A15 Nb3Al (Pm-3n) (at 4.5 GPa) was studied in r²SCAN+SOC, where its electronic density of states near the Fermi level (within about 0.2 eV) equals 1.426 states/eV per atom. Within HSE, CaSrPb2Se4 (P2/m) is found to have a formation energy of -1.4 eV atom⁻¹. Within GGA-PBEsol, Pb3In3Ir4 (P2/m) is found to have a compression modulus of 131 GPa. CoSn2 (I4/mcm) (+3% uniaxial strain along [100]) was studied in r²SCAN, where its electronic density of states near the Fermi level (within about 0.2 eV) equals 0.446 states/eV per atom, its strain energy equals 9.641 meV per atom and its tension-positive uniaxial stress equals 5.680 GPa. Within WC, NbCo3Ni2 (P4/mmm) is found to have a net magnetic moment μ of 0.9 Bohr magnetons per atom. NpAsS (P4/nmm) ((001) in-plane biaxial strain of +0.5%) was studied in HISS, where its calculated bandgap energy equals 0.0 eV. Within GGA-PBEsol, BaSiOSe2 (P212121) (on the lattice of SrSiOSe2) is found to have a Debye temperature from elastic constants of 242.8 K. Within r²SCAN, Sn3SeTe2 (Immm) is found to have a density ρ of 6.241 g cm⁻³, a ⟨d_NN⟩ of 3.085 Å, an a-axis lattice constant of 4.421 Å, a length of lattice vector b of 6.273 Å, a lattice parameter c of 13.24 Å and a mean distance between the tin site and the 6 closest atoms of 3.130 Å. Within HSE06+D3(BJ), C5H5BO4 (P21/c) (+2.4% biaxial strain in the (001) plane, other dimensions held) is found to have a calculated lowest direct bandgap of 3.786 eV and a hole eff. mass (directional harmonic avg.) of 2.859 mₑ. Within GGA-PBEsol, WLiKO4 (I-4) is found to have a density ρ of 3.650 g cm⁻³, a ⟨d_NN⟩ of 1.952 Å, an a-axis lattice constant of 5.654 Å, a lattice parameter c of 8.364 Å and a mean distance between the potassium site and the 4 closest atoms of 2.734 Å. AlInPSb (Pm) (on the lattice of AlGaPSb) was studied in HSE, where its calculated bandgap energy equals 0.8 eV. Within r²SCAN+rVV10, Bi4SSeTe4 (R3m) (ε_[11-20] = +1%, uniaxial) is found to have a calculated bandgap energy of 0.3 eV. Within r²SCAN, Mn2PbN3 (Cmcm) is found to have a density ρ of 7.212 g cm⁻³, a ⟨d_NN⟩ of 1.975 Å, an a-axis lattice constant of 7.232 Å, a length of lattice vector b of 9.637 Å, a lattice parameter c of 4.745 Å and a mean distance between the lead site and the 18 closest atoms of 3.180 Å. Within r²SCAN+D3(BJ), C8H6BrN3O2 (P-1) ((001) in-plane biaxial strain of -1.2%) is found to have a largest Br–ligand distance in the first coordination shell of 1.895 Å and an out-of-plane strain ε_⊥ for the (001) orientation of 0.814 %. Within SevenNet-l3i5 (machine-learned potential), Al2GeO (I-42d) is found to have a formation energy of -1.0 eV atom⁻¹. Li14P2N6O3 (P-3) (+1.2% biaxial strain in the (0001) plane) was studied in r²SCAN, where its out-of-plane strain ε_⊥ for the (0001) orientation equals -0.684 %.